Calculated properties

compound, case, functional, remark, result
Si(110) covered by a monolayer of hydrogen (one atom bound to each uppermost Si), "HfCl4 adsorbed, supercell area 1.25 nm², p_gas = 10 Pa", transition-state theory on HSE06-D3(BJ)//r²SCAN+rVV10, not checked against measurements, "log10 of the fractional coverage of physisorbed or chemisorbed intact molecules in equilibrium with the gas at 250 °C, not counting reactions -7.9"
"hydroxylated monoclinic ZrO2(-111), with 4.5 bridging OH per nm², carrying the product of O-H* + Ru(cymene)(chd) → O-Ru(cymene)(chd·H)*", "H2 adsorbed, supercell area 1.33 nm², p_gas = 10 Pa", transition-state theory on rev-vdW-DF2//r²SCAN+rVV10, not checked against measurements, "log10 of the fractional coverage of physisorbed or chemisorbed intact molecules in equilibrium with the gas at 250 °C, not counting reactions -9.1"
amorphous HfO2 with 6.7 OH per nm², "Hf(NO3)4 adsorbed on a full inhibitor layer of (dimethylamino)trimethylsilane (bound by SiMe3(NMe2) + H* → SiC3H9* + C2H7N; 2.5 per nm²), less one molecule per cell,, 1.19 nm² cell, gas at 10 Pa", transition-state theory on r²SCAN+rVV10, not checked against measurements; one patch of a glass that a learned potential made; with estimated vibrations, "log10 of the fractional coverage of physisorbed or chemisorbed intact molecules in equilibrium with the gas at 250 °C, not counting reactions 0.0"
bare Cu(111), "HfCl4 adsorbed on a full inhibitor layer of phenylphosphonic acid (bound by PhPO3H2 → PC6H6O3* + ½ H2; 4.7 per nm²), less one molecule per cell,, 1.48 nm² cell, gas at 10 Pa", transition-state theory on r²SCAN+rVV10, not checked against measurements; it binds more strongly between the inhibitors; with estimated vibrations, "log10 of the fractional coverage of physisorbed or chemisorbed intact molecules in equilibrium with the gas at 250 °C, not counting reactions -7.5"
amorphous Al2O3 with 7.2×10¹⁴ OH/cm², "H2 adsorbed on a full inhibitor layer of trimethoxy(phenyl)silane (bound by SiPh(OMe)3 + H* → SiC8H11O2* + CH4O; 1.8 per nm²), supercell area 1.11 nm², p_gas = 10 Pa", transition-state theory on r²SCAN+rVV10, this method missed its lab check on layers' densities and losses; one patch of a glass that a learned potential made; the slab has a lower form, "log10 of the fractional coverage of physisorbed or chemisorbed intact molecules in equilibrium with the gas at 250 °C, not counting reactions -8.5"
clean TiN(100) surface, "Mo(CO)6 adsorbed on a full inhibitor layer of bis(dimethylamino)dimethylsilane (bound by SiMe2(NMe2)2 → SiC4H12N* + C2H6N*; 1.1 per nm²), supercell area 1.78 nm², p_gas = 10 Pa", transition-state theory on optB88-vdW//r²SCAN+rVV10, not checked against measurements; with estimated vibrations, "log10 of the fractional coverage of physisorbed or chemisorbed intact molecules in equilibrium with the gas at 250 °C, not counting reactions -8.6"
bare Ru(0001), "tricarbonyl(trimethylenemethane)ruthenium adsorbed on a full inhibitor layer of benzenethiol (bound by PhSH → C6H5S* + ½ H2; 1.9 per nm²), 1.57 nm² cell, gas at 10 Pa", transition-state theory on r²SCAN+rVV10, not checked against measurements; with estimated vibrations, "log10 of the fractional coverage of physisorbed or chemisorbed intact molecules in equilibrium with the gas at 250 °C, not counting reactions -8.4"
clean W(110), "tris(dimethylamino)silane adsorbed on a full inhibitor layer of aniline (bound by aniline → C6H6N* + ½ H2; 2.7 per nm²), less one molecule per cell,, supercell area 1.48 nm², p_gas = 10 Pa", transition-state theory on optB88-vdW//r²SCAN+rVV10, not checked against measurements; with estimated vibrations, "log10 of the fractional coverage of physisorbed or chemisorbed intact molecules in equilibrium with the gas at 250 °C, not counting reactions -3.8"
"SiO2(101) (α-cristobalite, 4.9 single SiOH/nm²)", "HfCl4 adsorbed on a full inhibitor layer of (dimethylamino)trimethylsilane (bound by SiMe3(NMe2) + H* → SiC3H9* + C2H7N; 2.5 per nm²), supercell area 1.63 nm², p_gas = 10 Pa", transition-state theory on r²SCAN+rVV10, not checked against measurements; with estimated vibrations, "log10 of the fractional coverage of physisorbed or chemisorbed intact molecules in equilibrium with the gas at 250 °C, not counting reactions -9.8"
"β-Si3N4(0001) with 6.0 OH and 6.0 NH per nm², carrying the product of O-H* + Ru(dmpd)2 → O-Ru(dmpd)* + Hdmpd", "H2 adsorbed, 1.50 nm² cell, gas at 10 Pa", transition-state theory on ωB97M-V//r²SCAN+rVV10, not checked against measurements; the precursor's own reaction is doubtful; the slab has a lower form, "log10 of the fractional coverage of physisorbed or chemisorbed intact molecules in equilibrium with the gas at 250 °C, not counting reactions -8.9"
OH-terminated wurtzite ZnO(0001) with a bridging hydroxyl density of 5.6 nm⁻², "MoCl5 adsorbed, supercell area 1.08 nm², p_gas = 10 Pa", transition-state theory on HSE06-D3(BJ)//r²SCAN+rVV10, not checked against measurements; includes a rearrangement of the surface; the polar slab has an unscreened field, "log10 of the fractional coverage of physisorbed or chemisorbed intact molecules in equilibrium with the gas at 250 °C, not counting reactions 0.0"
bare Co(0001), "dicarbonyl(cyclopentadienyl)cobalt adsorbed on a full inhibitor layer of aniline (bound by aniline → C6H6N* + ½ H2; 2.0 per nm²), 1.47 nm² cell, gas at 10 Pa", transition-state theory on r²SCAN+rVV10, "not checked against measurements; the inhibitors move aside, over an unknown barrier; with estimated vibrations", "log10 of the fractional coverage of physisorbed or chemisorbed intact molecules in equilibrium with the gas at 250 °C, not counting reactions -6.4"
amorphous Ta2O5 with 4.7×10¹⁴ OH/cm², "MoCl5 adsorbed on a full inhibitor layer of butanethiol (bound by BuSH + OH* → C4H9S* + H2O; 3.1 per nm²), less one molecule per cell,, supercell area 1.27 nm², p_gas = 10 Pa", transition-state theory on r²SCAN+rVV10, not checked against measurements; one patch of a glass that a learned potential made; the slab has a lower form; with estimated vibrations, "log10 of the fractional coverage of physisorbed or chemisorbed intact molecules in equilibrium with the gas at 400 °C, not counting reactions -3.0"
Mo(110) + (2×1)-O(3-fold hollow) at θ = 1/2, "MoCl5 adsorbed on a full inhibitor layer of butanethiol (bound by BuSH → C4H9S* + ½ H2; 5.0 per nm²), less one molecule per cell,, supercell area 1.82 nm², p_gas = 10 Pa", transition-state theory on rev-vdW-DF2//r²SCAN+rVV10, "not checked against measurements; each molecule is taken to wait as the bound ion; the adsorbed precursor is ionized, so this holds only at about one per cell; the reference layer relaxed to a lower form; with estimated vibrations", "log10 of the fractional coverage of physisorbed or chemisorbed intact molecules in equilibrium with the gas at 400 °C, not counting reactions -4.0"
"disordered RuO2/Ru(0001) with 3.8 OH nm⁻², a stand-in for ruthenium's native oxide", "HfCl4 adsorbed on a full inhibitor layer of 3-hexyne (bound by hexyne → C6H10*; 0.6 per nm²), supercell area 1.57 nm², p_gas = 10 Pa", transition-state theory on optB88-vdW//r²SCAN+rVV10, not checked against measurements; its electronic state is in doubt; one patch of a glass that a learned potential made; with estimated vibrations, "log10 of the fractional coverage of physisorbed or chemisorbed intact molecules in equilibrium with the gas at 250 °C, not counting reactions 0.0"
a-WO3 with 4.1 OH/nm² (W native oxide model), "HfCl4 adsorbed on a full inhibitor layer of butylphosphonic acid (bound by BuPO3H2 + OH* → PC4H10O3* + H2O; 1.4 per nm²), less one molecule per cell,, supercell area 1.46 nm², p_gas = 10 Pa", transition-state theory on r²SCAN+rVV10, not checked against measurements; one patch of a glass that a learned potential made; with estimated vibrations, "log10 of the fractional coverage of physisorbed or chemisorbed intact molecules in equilibrium with the gas at 250 °C, not counting reactions -2.0"
bare Ir(111), "bis(ethylcyclopentadienyl)ruthenium adsorbed on a full inhibitor layer of aniline (bound by aniline → aniline*; 1.3 per nm²), less one molecule per cell,, 1.59 nm² cell, gas at 10 Pa", transition-state theory on r²SCAN+rVV10, not checked against measurements; with estimated vibrations, "log10 of the fractional coverage of physisorbed or chemisorbed intact molecules in equilibrium with the gas at 250 °C, not counting reactions -2.2"
amorphous InGaZnO4 with 6.9 OH per nm², "MoOCl4 adsorbed, 1.16 nm² cell, gas at 10 Pa", transition-state theory on HSE06-D3(BJ)//r²SCAN+rVV10, not checked against measurements; includes a rearrangement of the surface; one patch of a glass that a learned potential made; the adsorbed molecule has a nearly broken bond; the slab has a lower form, "log10 of the fractional coverage of physisorbed or chemisorbed intact molecules in equilibrium with the gas at 250 °C, not counting reactions 0.0"
a-TiO2 (4.1 OH/nm²) bearing O-MoH(C5H5)2* formed by O-H* + Cp2MoH2 → O-MoH(C5H5)2* + H2, "H2 adsorbed, supercell area 1.46 nm², p_gas = 10 Pa", transition-state theory on optB88-vdW//r²SCAN+rVV10, not checked against measurements; one patch of a glass that a learned potential made, "log10 of the fractional coverage of physisorbed or chemisorbed intact molecules in equilibrium with the gas at 250 °C, not counting reactions -6.9"